{"formula": "a free-standing (110) film of 8 cation layers cut from monoclinic (P21/c) HfO2", "case": "at +3% biaxial strain, bare", "xc": "r²SCAN+rVV10", "remark": "not checked against measurements", "CN_eff (cation layer 1 from the surface, two-face average)": 5.2, "CN_eff (cation layer 2 from the surface, two-face average)": 6.3, "CN_eff (cation layer 3 from the surface, two-face average)": 6.5, "CN_eff (cation layer 4 from the surface, two-face average)": 6.6}
{"formula": "a free-standing (110) film of 12 cation layers cut from monoclinic (P21/c) Hf0.5Zr0.5O2", "case": "Hf and Zr in alternate planes, bare", "xc": "r²SCAN+rVV10", "remark": "not checked against measurements", "ECoN in cation layer 1 (numbered from the side with the higher vacuum level)": 5.3, "ECoN in cation layer 2 (numbered from the side with the higher vacuum level)": 6.5, "ECoN in cation layer 3 (numbered from the side with the higher vacuum level)": 6.7, "ECoN in cation layer 4 (numbered from the side with the higher vacuum level)": 6.7, "ECoN in cation layer 5 (numbered from the side with the higher vacuum level)": 6.8, "ECoN in cation layer 6 (numbered from the side with the higher vacuum level)": 6.7}
{"formula": "t-ZrO2 (101) slab in vacuum (P42/nmc, 5 cation layers)", "case": "indexed on a 3.6 × 3.6 × 5.2 Å cell, with 2 × (O replaced by 2 F) on each face per 45 Å² cell", "xc": "r²SCAN+rVV10", "remark": "not checked against measurements", "CN_eff (cation layer 1 from the surface, two-face average)": 5.4, "CN_eff (cation layer 2 from the surface, two-face average)": 6.3, "CN_eff (cation layer 3 from the surface, two-face average)": 6.4}